Computed values

Within PET-OMAD-S (machine-learned potential), Ga<sub>5</sub>AlAs<sub>2</sub>Sb<sub>4</sub> (P3m1) is found to have a bulk modulus K of 52 GPa.

Within DFT-PBEsol, Nb<sub>6</sub>PtGa (Pm-3) is found to have a bulk modulus K of 198 GPa.

Within PET-OMat-S (machine-learned potential), NaScS2 (R3m) is found to have a bulk modulus K of 51 GPa.

Within PET-OMat-S (machine-learned potential), YZrIn (P63/mmc) is found to have a bulk modulus K of 67 GPa.

TiAuCuZn (F-43m) was studied in DFT-PBEsol, where its bulk modulus K equals 153 GPa.

Sn<sub>3</sub>Si<sub>5</sub> (R3m) was studied in PET-MAD-S 1.6 (machine-learned potential), where its bulk modulus K equals 63 GPa.

Within DFT-PBEsol, AuLaO2 (R-3m) is found to have a bulk modulus K of 107 GPa.

Within DFT-PBEsol, HfZrSi<sub>2</sub>As<sub>2</sub> (P4mm) is found to have a bulk modulus K of 134 GPa.